Computed values

BEEF-vdW run on VNiSi (Pnma), (010) surface, 5.3 Å film (remark: doubtful) finished: magnetization M = 0.26 Bohr magnetons per atom
r2SCAN run on CrIr (P4/mmm), (110) surface, 16.8 Å film (remark: doubtful: the cells may be in different spin or electronic states, so their differences needn't come from the stated change) finished: magnetization M = 1.18 Bohr magnetons per atom
HSE06 run on CoCu5Al4 (C2/m), (010) surface, 5.9 Å film finished: magnetization M = 0.19 Bohr magnetons per atom
HLE17 run on CuPt2Co (P4/mmm, No. 123), (110) surface, 7.6 Å thin film finished: magnetization M = 0.67 Bohr magnetons per atom
PBEsol run on Sn2Al3CoZr3 (P-62m, No. 189), (10-10) surface, 18.1 Å thin film finished: magnetization M = 0.04 Bohr magnetons per atom
AM05 run on AgCoRu2 (P3m1, No. 156), (11-20) surface, 8.1 Å thin film finished: magnetization M = 0.40 Bohr magnetons per atom
WC run on MnZn2N3 (Cmc21) (remark: not the ground state) finished: magnetization M = 0.31 Bohr magnetons per atom
r2SCAN run on Mn3NaO6 (C2/m, No. 12), (010) surface, 12.6 Å thin film finished: magnetization M = 0.93 Bohr magnetons per atom